Simulation summary

crystal; case; theory; remark; formation energy (q = +2) [eV]; formation energy (q = +1) [eV]; formation energy (q = 0) [eV]; formation energy (q = -1) [eV]
nitrogen vacancy near the Al2O3/GaN(0001) interface; 6.1 Å into the GaN from interface 2, the N face, (000-1), of GaN against Al2O3, at a site bonded to 4 Ga, Fermi level at the VBM of GaN, against N2 molecules; r²SCAN; "one site in one model; not checked against measurements"; 1.85; 1.81; 4.19; 6.73